Crystal	Symmetry	Case	observed	Method	Result
Ti2SiGe	Pmma, orthorhombic	-	-	SCAN	volume 17.2 Å³ per atom
chromium phosphide (Cr3P)	I-42m, tetragonal	-	-	PET-OMat-S (machine-learned potential)	bulk modulus 222 GPa
SrFI	P4/nmm, tetragonal	-	-	B3LYP	calculated band gap 5.94 eV
ScSbTe3	-	sheet	-	PBEsol	mean electron mass 0.20 electron masses
Hf4S6TeSe	Pm	-	-	PBE+D3(BJ)	density of states within about 0.4 eV of the Fermi level 0.096 states/eV per atom
quartz (silicon dioxide)	P3121, trigonal	-	formation enthalpy -910.94 kJ/mol (alpha quartz)	PBE	energy of formation -2.79 eV per atom
sodium manganese oxide (Na2Mn2O3)	P43212, tetragonal	-	-	r2SCAN	net moment 0.00 μB per atom
3C-silicon carbide	F-43m, cubic	[001] axis strained uniaxially by +2%	-	MACE-MPA-0 (machine-learned potential)	energy relative to the unstrained cell 3.228 meV/atom; uniaxial stress, positive in tension 4.979 GPa